DFT results

- BiF4 in I41/amd: r2SCAN elastic shear modulus 22.4 GPa, Young modulus 59.0 GPa, Poisson's ratio 0.32, ρ 6.64 g cm⁻³, bulk modulus of elasticity 38.7 GPa, A^U 3.1
- C10H8N4O3S in P2_1: r2SCAN+rVV10 electron mass parallel to the b-axis 2.4 m0, me* along a 12 m0